Computed values

crystal & case & functional & remark & strongest-binding-site segregation energy, relative to the most stable site in bulk Ir (negative if bound) [eV] \\
\hline
H at the Σ = 9 (114)[1-10] symmetric tilt grain boundary in fcc Ir & solute concentration per unit boundary area: 0.8 nm⁻² & PBEsol & the same calculation in r2SCAN missed its lab check; a lower structure may exist & -0.76 \\